DFT results

When Cu5Pd4B [C2/m] is calculated with DFT (r2SCAN), the elastic stiffness constant C11 is 237 GPa, the elastic stiffness constant C12 is 151 GPa, the elastic stiffness constant C13 is 120 GPa, the elastic stiffness constant C22 is 171 GPa, the elastic stiffness constant C23 is 160 GPa and the elastic stiffness constant C33 is 236 GPa. When Mn4YB4 [P2/c] is calculated with DFT (r2SCAN), the elastic stiffness constant C46 is 7.1 GPa. We ran r2SCAN+rVV10 on La6SbAs3P2 [C2/m] and found that its elastic stiffness constant C11 is 155 GPa, its elastic stiffness constant C12 is 26.1 GPa, its elastic stiffness constant C13 is 29.7 GPa, its elastic stiffness constant C22 is 124 GPa, its elastic stiffness constant C23 is 60.4 GPa and its elastic stiffness constant C33 is 121 GPa. We ran r2SCAN+U+rVV10 on MnKBr3 [Pnma] and found that its elastic stiffness constant C44 is 14.5 GPa, its elastic stiffness constant C55 is 11.5 GPa and its elastic stiffness constant C66 is 19.1 GPa. We ran DFT (r2SCAN) on TiFeGe2 [Pbam] and found that its elastic stiffness constant C44 is 78.9 GPa, its elastic stiffness constant C55 is 83.0 GPa and its elastic stiffness constant C66 is 73.8 GPa. When Mg3FeAl12Si4O36B4 [Pm] is calculated with r2SCAN+U, the elastic stiffness constant C11 is 351 GPa, the elastic stiffness constant C12 is 131 GPa, the elastic stiffness constant C13 is 79.0 GPa, the elastic stiffness constant C22 is 294 GPa, the elastic stiffness constant C23 is 55.5 GPa and the elastic stiffness constant C33 is 250 GPa. We ran r2SCAN+rVV10 on C12H20CuN12Na2O18 [P-1] and found that its elastic stiffness constant C11 is 29.1 GPa, its elastic stiffness constant C12 is 19.5 GPa, its elastic stiffness constant C13 is 21.5 GPa, its elastic stiffness constant C22 is 90.2 GPa, its elastic stiffness constant C23 is 42.2 GPa and its elastic stiffness constant C33 is 64.7 GPa. We ran DFT (r2SCAN) on Cs3NpO4(OH)2·3H2O [C2/c] and found that its elastic stiffness constant C46 is 1.8 GPa.